First-principles data

When LiMgSbO4 (Imma) is calculated with r2SCAN, the computed band gap is 3.33 eV.